an O vacancy with added 2 F near the interface of amorphous HfO2 on amorphous SiO2 (2.7 Å into the amorphous HfO2 from interface 1) was studied in DFT-r2SCAN (remark: one site in one model; includes a wider rearrangement of the stack; a lower structure may be missing; not checked against measurements), where its energy required to remove 2 F as free atoms, with the charge staying at +2 equals 6.38 eV, its binding energy of 2 F relative to free atoms (positive = bound), with the Fermi level at the valence band maximum of amorphous HfO2 equals 6.38 eV and its EB (positive = exothermic binding) from 2 atomic F, midgap EF in a-HfO2 equals 10.27 eV.